Simulation summary

| Crystal | Symmetry | Case | Method | Remark | Result |
|---|---|---|---|---|---|
| vacant O site near the junction of Si4O5N2 with the (001) surface of Si | - | 4.7 Å into the amorphous Si4O5N2 from interface 1, total charge 0, reaction: among the atoms of Si-Si + H2, a step that breaks H-H and forms Si-H and Si-H | RPBE | one path at one site in one model; may include a change elsewhere in the stack; not checked against measurements | initial-state energy on the reaction path, measured from the bare neutral site and isolated H2 0.41 eV; EFS − E(site⁰) − E(H2, gas) -1.79 eV |
| RhSi | Pnma | N_{i} migration, [100] direction, where diffusivity is lowest | PBEsol + harmonic transition-state theory on rescaled r²SCAN geometries and vibrations | not checked against measurements | log10 of the diffusion coefficient in m²/s at 100 °C -29.9; log10 of the diffusion coefficient in m²/s at 400 °C -19.2; log10 of the diffusion coefficient in m²/s at 800 °C -14.2; diffusion activation energy Q (from the slope of the Arrhenius plot at 400 °C) 1.78 eV; log10 of the diffusion pre-exponential factor D0 (m²/s) at 400 °C -5.8 |
| Pd in place of one Mo atom 2.1 Å below the Mo(110) surface | - | - | rev-vdW-DF2 | this method missed its lab check on pure metals | ΔE_sub (Pd from Pd(s), Mo to Mo(s)) 0.84 eV; segregation energy ΔE_seg referenced to a like site 4.4 Å beneath the surface (negative values favour this site) 0.00 eV |
| gas-phase reaction AlH2Cl → AlCl + H2 | - | - | rev-vdW-DF2//PBE0-D3(BJ) | the same calculation in ωB97M-V missed its lab check on main-group barriers | ΔH‡(298 K), single step 283.4 kJ mol⁻¹ |